First-principles data

| compound | space group | system | theory | remark | result |
|---|---|---|---|---|---|
| tetragonal SrZnSb2 | P4/nmm, No. 129 | Y-for-Sr substitution, 1 of 8 replaced | MACE-MPA-0 (machine-learned potential) | - | substitutional energy 0.11 eV |
| Sc2In2GaN5 | C2/m | (100) surface, 13.8 Å film | r²SCAN | - | surface energy per unit area 2.77 J m-2 |
| Pt4PdNi5 | P4/mmm | - | MACE-MPA-0 (machine-learned potential) | - | second-order elastic constant C44 115.1 GPa; Poisson's ratio (Hill) 0.328; isotropic aggregate VP 4.707 km/s; speed of sound (shear waves, polycrystal) 2.383 km/s; Debye temperature derived from elastic moduli 335.1 K |
| NiCuTe | P4/nmm | (001) surface, 17.3 Å film | HSE03 | doubtful: it includes the strain energy of another functional's geometry | surface energy per unit area 0.42 J m-2 |
| monoclinic Au3In4 | C2/m, No. 12 | neutral Au vacancy defect (next to 1 Au and 7 In), 28-atom supercell, Au-rich conditions | PET-MAD-S 1.6 (machine-learned potential) | doubtful | formation energy E_f 0.96 eV |
| SrPdAl3 | - | (100) thin film, around 13 angstroms thick, outermost aluminum swapped out for gallium | HISS | - | calculated band gap 0.00 eV |
| rhombohedral Tl2ZrBr6 | R-3, No. 148 | 2D sheet, 2 monolayers | rVV10 | - | electron affinity 4.22 eV |
| Y2HfGa2 | - | (100) thin film, roughly 14 angstroms thick, using the ordered phase's crystallographic axes, outermost gallium atoms replaced by aluminum | HSE | - | calculated band gap 0.00 eV |
| cubic Hf3Pb | Pm-3m, No. 221 | - | HSE | - | calculated band gap 0.00 eV |
| Mg2RhGa | P63/mmc | neutral Rh interstitial, 32-atom cell | MS-B86bl | - | density of electronic states g(E) within roughly 0.4 eV on either side of the Fermi level 0.416 states/eV per atom |
| rhombohedral MnPdTe2 | R3m, No. 160 | Bi-for-Te substitution (next to 3 Mn and 1 Pd), 1 of 14 replaced | PBEsol+DMFT | - | largest local d moment surviving at long times in the paramagnet 3.801 μ_B; largest instantaneous d-shell moment m_inst 3.918 μ_B |
| (110)-oriented tetragonal Fe6Co surface | I4/mmm, No. 139 | slab thickness = 4.0 Å | EAM (force field) | - | surface energy per unit area 1.53 J m-2 |
| tetragonal ScCoAl5 | P4/mmm, No. 123 | Fe-for-Co substitution, 1 of 4 replaced | DFT-LDA | - | density of electronic states g(E) within roughly 0.4 eV on either side of the Fermi level 0.359 states/eV per atom |
| antifluorite Mg2Si | - | Cr-for-Mg substitution, 1 of 32 replaced | GGA-PBEsol | - | substitutional energy 1.61 eV |
| NiAgCu2 | I4/mmm | - | PET-OMat-S (machine-learned potential) | - | bulk modulus 140 GPa |
| (100)-oriented orthorhombic ordered PtGe0.5Si0.5 surface | Pmma, No. 51 | slab thickness = 4.9 Å | r2SCAN+rVV10 | doubtful: it includes the strain energy of another functional's geometry | surface energy per unit area 0.90 J m-2 |
| (001)-oriented gamma-LiFeO2 surface | - | slab thickness = 6.1 Å | r2SCAN+rVV10 | - | density of electronic states g(E) within roughly 0.2 eV on either side of the Fermi level 0.238 states/eV per atom; spin polarisation in the vicinity of the Fermi level -67.30 %; highest spin magnetic moment among all atomic sites 4.108 μ_B |
| (100)-oriented tetragonal PtIn5 surface | I4/mcm, No. 140 | slab thickness = 10.5 Å | BEEF-vdW | doubtful: it includes the strain energy of another functional's geometry | surface energy per unit area 0.45 J m-2 |
| (010)-oriented monoclinic TiWNi2Si2 surface | P21/m, No. 11 | slab thickness = 3.6 Å | HISS | - | calculated band gap 0.00 eV |
| (11-20)-oriented WC-type HfS surface | - | slab thickness = 8.4 Å | MACE-MPA-0 (machine-learned potential) | - | surface energy per unit area 1.25 J m-2 |
| monoclinic BaH4O2I2 | C2/c, No. 15 | S-for-I substitution, 1 of 8 replaced | GGA-PBEsol | - | total spin magnetic moment of the cell 1 μ_B |
| BaCu2Al | R-3m | - | GGA-PBEsol | - | density of electronic states g(E) within roughly 0.2 eV on either side of the Fermi level 0.525 states/eV per atom; average Fermi velocity 5.622 10⁵ m/s |
| tetragonal Mg3WPt12 | P4/mmm, No. 123 | Sn-for-Mg substitution (site 1 of 2), 1 of 6 replaced | WC | - | density of electronic states g(E) within roughly 0.4 eV on either side of the Fermi level 0.635 states/eV per atom |
| L12 TaRh3 | - | Mn-for-Rh substitution, 1 of 24 replaced | r²SCAN | - | unit-cell edge length a 3.866 angstrom; average of the 12 shortest interatomic distances from the doping site 2.737 angstrom; relative variation of the volume per atom 0.156 % |